Simulation summary

Si(100)-(2×1), with one OH and one H on each dimer, and every OH on the same side of the row, Br atom (in HBr; bonded to H; accepting an H bond from O) of reacted HBr (split into Br (with no bond to the surface) and H (on O)), coverage 0.85 per nm² | r²SCAN+rVV10 (remark: other products may be lower) | Br–H bond length: 1.78 Å | H-to-acceptor distance in the hydrogen bond received from oxygen: 2.25 Å | Δz above the uppermost heavy atom of the adsorbate-free surface: 0.6 Å